Computed values

Ca3AuIn3Si2 in P-62m, #189 / MS2 / density of states N(E) averaged over approximately EF ± 0.4 eV: 0.219 states/eV per atom